| Crystal | Space group | Case | Functional | Remark | Lowest resonant phonon-scattering frequency (sharp or broad, from the scattering phase shifts) [THz] |
|---|---|---|---|---|---|
| IGZO | R3m | Sn_In defect, ordered host, defect in charge state +1 | HSE06 (partly with r2SCAN force constants) + T-matrix | not checked against measurements; the defect's scattering is probably a little low; a charged defect's resonance can depend on the cell's size; the real, disordered material conducts heat much less well | 3.2 |
| 4H-SiC | P63mc | Ge on Si's site, 4H polytype, hexagonal (h) Si site, neutral | PBEsol (partly with r2SCAN force constants) + T-matrix | not checked against measurements | 6.4 |